GaRu3Y3 (space group No. 63) / DFT-r2SCAN / width of the hyperbolic frequency range: 0.00 eV / mean imaginary dielectric constant ε₂ due to interband transitions at wavelengths of 800 to 2500 nm: 38
NiRh2Se2 (space group No. 72) / DFT-r2SCAN / width of the hyperbolic frequency range: 0.00 eV / mean imaginary dielectric constant ε₂ due to interband transitions at wavelengths of 800 to 2500 nm: 43
La2Ni3Ga (space group P63/mmc) / DFT-r2SCAN / width of the hyperbolic frequency range: 0.00 eV / mean imaginary dielectric constant ε₂ due to interband transitions at wavelengths of 800 to 2500 nm: 44
Tl3Pb4 (space group I4/mmm) / DFT-r2SCAN / width of the hyperbolic frequency range: 0.00 eV / mean imaginary dielectric constant ε₂ due to interband transitions at wavelengths of 800 to 2500 nm: 43